- fluorinated m-HfO2(001) with 7.6 bridging F nm⁻², plus 0.9 nm⁻² O → 2 F replacements, recoil ejection of HfF from the surface, single trajectory, 16.03 eV kick to the whole HfF group along the outward normal (3 Hf-O and 3 Hf-F surface bonds, Hf 1.70 Å below the topmost atom), 1.06 nm² cell at 0 K, fragment taken as the kicked atoms with the ligands they carried, less any lost on the way: r²SCAN molecular dynamics (remark: may be off, as the trajectory didn't conserve energy well) rise of the departing fragment at 14.47 fs 0.56 angstrom, rise of the departing fragment at 26.7 fs 1.01 angstrom, rise of the departing fragment at 41.57 fs 1.50 angstrom, rise of the departing fragment at 59 fs 2.00 angstrom, rise of the departing fragment at 82.78 fs 2.55 angstrom, rise of the departing fragment at 107.59 fs 3.01 angstrom
- F/Al(100) at a coverage of 3.1 atoms/nm², recoil ejection of AlF from the surface, whole AlF group kicked away from the surface along its normal, ligands shared with neighbours included, 7 Al-Al and 1 F-Al surface bonds, Al 3.82 Å below the topmost atom, 1.27 nm² slab cell at 0 K, single trajectory, 5.907 eV recoil, fragment = kicked atoms and clinging ligands, less whatever has broken away: r²SCAN molecular dynamics rise of the departing fragment at 10.33 fs 0.50 angstrom, rise of the departing fragment at 21.96 fs 1.01 angstrom, rise of the departing fragment at 37.23 fs 1.57 angstrom, rise of the departing fragment at 53.97 fs 2.06 angstrom, rise of the departing fragment at 76.66 fs 2.54 angstrom, rise of the departing fragment at 115.89 fs 3.03 angstrom